At the r2SCAN molecular dynamics level, one impact of a neutral 25 eV F atom on (100)-oriented Si slab with a 2×1 reconstruction and every dimer atom singly terminated by F (0° incidence (along the normal), aimed 0.1 Å from the top Si atom, passing an F 1.5 Å above the top at 0.59 Å and an Si at the top at 0.10 Å, slab temperature 0 K, at the time the force on the projectile peaks) (remark: one trajectory, not a mean) shows a force on the projectile of 29.7 eV/Å, a distance from the projectile to the nearest F atom of 1.26 Å, a depth of the projectile (below the host's highest atom, negative above it) of -2.00 Å and a kinetic energy of the projectile of 9.65 eV.
According to r2SCAN molecular dynamics, one impact of a neutral 50 eV Ar atom on chlorinated monoclinic HfO2(-111), with 2.3 terminal Cl and 6.9 bridging Cl per nm² (incident along the normal, aimed at a point 0.1 Å from the highest Hf atom, on a line that passes 0.10 Å from Hf at the top and 1.27 Å from O 1.5 Å below the top, slab at 0 K, at the moment of the greatest force on the projectile) (remark: one trajectory, not a mean) has a force on the projectile of 128.6 eV/Å, a distance from the projectile to the nearest Hf atom of 1.41 Å, a depth of the projectile (below the host's highest atom, negative above it) of -1.31 Å and a kinetic energy of the projectile of 2.07 eV.
At the r2SCAN molecular dynamics level, one impact of a neutral 25 eV Ar atom on free monolayer of h-BN (incident along the normal, on a line that passes 0.71 Å from B at the top and 0.73 Å from N at the top, slab at 0 K, at the moment of the greatest force on the projectile) (remark: one trajectory, not a mean) shows a force on the projectile of 26.7 eV/Å, a distance from the projectile to the nearest B atom of 1.49 Å, a depth of the projectile (below the host's highest atom, negative above it) of -1.13 Å and a kinetic energy of the projectile of 6.35 eV.